First-principles data

Crystal; Case; Theory; Remark; d_NN of Ar [Å]; Coordination number of Ar
additional Ar atom in a-Ti35Si22N43; mean over cells, at the most stable site; DFT (r2SCAN); "a most stable site has a host atom moved to another place, and a lower one may have been missed; a learned potential made the glass"; 2.71; 10